Calculated properties

According to B3LYP-D4/C-PCM with 12 explicit outer waters, aqueous [Si(C2H4NO2)(OH)4]⁻ (trigonal bipyramidal, singlet, ligand bound by 1 amine N; ligand, in any protonation state: glycinate) has a mean length of the Si–N bonds to the ligand's amine donors of 2.045 Å, a d_avg(Si–OH) of 1.690 Å, a number of hydrogen bonds donated to outer-sphere water molecules of 3 and a number of HOH···solute hydrogen bonds from the outer waters of 7.